Calculated properties

We ran GGA-PBEsol on wurtzite-type ZnS with magnesium substituted on 50% of the cation sites (stress-free, single Zn₂₄Mg₂₄S₄₈ special quasirandom structure, collective polarization reversal through the hexagonal-BN-like intermediate) (remark: the same calculation in r2SCAN+rVV10 missed its lab check; real films switch at far lower fields) and found that its intrinsic coercive field from the path's steepest slope (forward) is 23.4 MV/cm and its intrinsic coercive field from the path's steepest slope (backward) is 23.3 MV/cm.

When HfO₂:Ba (Pca2₁, 6.25% cation-site substitution, 3.12% of O sites vacant for charge balance) ((111) layer under equibiaxial strain of -2%, one Hf₃₀Ba₂O₆₂ special quasi-random cell, domain-wall-free switching through Pbcm with oxygen displaced across the cation layers) is calculated with r2SCAN+rVV10 (remark: this method missed its lab check; real films switch at far lower fields), the intrinsic coercive field from the path's steepest slope (forward) is 16.2 MV/cm and the intrinsic coercive field from the path's steepest slope (backward) is 18.7 MV/cm.